Crystal; Symmetry; Case; Method; Remark; Result
francium rubidium silver antimonide FrRb2Ag3Sb2; R-3m; neutral interstitial Ar atom (Ar(i)), 32-atom cell, from the pure elements; PBEsol; -; formation energy 2.0 eV
barium gold tin arsenide Ba2Au3Sn4As; P-4m2; neutral Sn monovacancy (V(Sn)) (site 2 of 3), 30-atom cell; PBEsol; -; electronic DOS in a window of about ±0.4 eV centered on the Fermi energy 0.407 states/eV per atom
SbVO4; P21/c; -; r²SCAN; not the ground state; magnetization M 0.3 Bohr magnetons per atom
CuAl2AsSe2; I-4m2; -; HSE12; -; calculated band gap 2.2 eV